compound & space group & system & method & remark & result \\
\hline
Ge1 N2 O1 Si1 & Cc, no. 9 & Ga_Si, 25% Ga & LDA & - & net spin moment of the cell 1 μB; largest spin moment on one atom 0.199 μB \\
Hf2 O8 Si1 Ti1 & I-4m2, no. 119 & Al_Si, 1 in 4 & PBEsol & - & net spin moment of the cell 0.906 μB; largest spin moment on one atom 0.098 μB \\
Na3Sr2CaSb2Bi & Amm2 & neutral Na vacancy (site 2 of 2), 36-atom cell & B3LYP & doubtful & net spin moment of the cell 0.000 μB; largest spin moment on one atom 0.142 μB \\
BaPdCl4 (barium palladium chloride) & Pbcn, no. 60 & Sb_Pd, 1 in 4 & r2SCAN+D3(BJ)-ATM & - & net spin moment of the cell 1 μB; largest spin moment on one atom 0.686 μB \\
Cr4AuGaC2 & P-6m2 & Se substituting for C, 1 in 8 & HSE06 & - & net spin moment of the cell 38.32 μB; largest spin moment on one atom 3.054 μB \\
Al5 As1 Ga1 P5 & P3m1, no. 156 & v_P (q = 0) (site 5 of 5), 48-atom cell & r²SCAN & doubtful: the moment doesn't fit the electron count, so bands are partly filled on this k-mesh & net spin moment of the cell 0.778 μB; largest spin moment on one atom 0.073 μB \\
La2W2O9 & P-1 & Gd substituting for La (site 1 of 2), 1 in 4 & PBEsol+U & - & net spin moment of the cell 7 μB; largest spin moment on one atom 6.851 μB \\
Cu3NbS2Te2 & Cmm2 & Cl substituting for Te, 1 in 8 & r²SCAN & - & net spin moment of the cell 1 μB; largest spin moment on one atom 0.564 μB \\
BaHfN2 (barium hafnium nitride) & P4/nmm, no. 129 & Ta_Hf, 1 in 8 & r2SCAN+rVV10 & doubtful & net spin moment of the cell 0.407 μB; largest spin moment on one atom 0.050 μB \\
α-Cu3V2O8 & P-1 & Mo substituting for V, 1 in 4 & r2SCAN+rVV10 & - & net spin moment of the cell 5 μB; largest spin moment on one atom 0.638 μB \\
S5 Se5 Sn3 Zr2 & P3m1, no. 156 & Br_S (site 3 of 5), 1 in 15 & r2SCAN+D3(BJ) & doubtful: the moment doesn't fit the electron count, so bands are partly filled on this k-mesh & net spin moment of the cell 0.612 μB; largest spin moment on one atom 0.112 μB \\
wolframite-type GaTaO4 & P2/c & H substituting for O (next to 2 Ga and 1 Ta), 1 in 16 & PBEsol & - & net spin moment of the cell 1 μB \\